hydrogen-terminated germanium (111) with one Ge-H bond per top-layer atom, etch step (*Ge)GeF3 + HF(g) + H2O(g) → *GeH + GeF4(g) + H2O(g) (HF breaking the last Ge-Ge back bond, with H2O as the proton's relay; once the site has reacted with 2 HF), 1.25 nm² cell | r²SCAN+rVV10 (remark: this method missed its lab check on barriers; a barrierless path may exist; a lower path may exist; other bonds change too) | activation barrier (from the adsorbed state): 1.96 eV | transition-state energy (relative to the separated reactants): 0.93 eV
otherwise clean GaN(10-10) surface, reaction Al(CH3)2* + H* → AlCH3* + CH4(g) (elimination from an adsorbed fragment; the group's CH3 leaves with the other site's H) at two bonded surface atoms (Ga-H and N-Al(CH3)2), 1.32 nm² cell | rev-vdW-DF2//r²SCAN+rVV10 (remark: not checked against measurements; the surface rearranged as it relaxed) | activation barrier (from the start of the path): 1.94 eV | reverse barrier (from the adsorbed products): 1.10 eV
α-quartz SiO2(10-10) with 7.6 vicinal silanols per nm², etch step (*O)3SiF + HF(g) + NH3(g) → (*O)2SiF2 + *OH + NH3(g) (HF breaking the Si-O back bond, with NH3 as the proton's relay), 1.31 nm² cell | HSE06-D3(BJ)//r²SCAN+rVV10 with a ωB97M-V cluster correction (remark: r2SCAN+rVV10 missed its lab check on barriers; a higher saddle may lie on the way; a proton is already shared or passed in the adsorbed state; the reference surface relaxed to a lower form) | activation barrier (from the adsorbed state): 1.86 eV
otherwise clean GaAs(110), reaction H* + H* → H2(g) (recombinative desorption) at two bonded surface atoms (Ga-H and N-H), 1.35 nm² cell | rev-vdW-DF2//r²SCAN+rVV10 (remark: r2SCAN+rVV10 missed its lab check on barriers) | activation barrier: 1.89 eV | reverse barrier (from the adsorbed products): 0.93 eV